r2SCAN run on Ir (space group Fm-3m), cleavage through a sheet of Fe on Ir sites in the (111) plane, 3.91 Fe per nm² or 1 per 4 primitive cells of the plane, neutral cell, cut between atomic planes 2.22 Å apart (remark: not checked against measurements) finished: change in work of separation per Fe solute atom vs. the undoped crystal, without surface relaxation = 0.16 eV, maximum traction under rigid separation = 41.7 GPa, change in peak cohesive stress (σ_max − σ_max,pure)/σ_max,pure = -1.7 %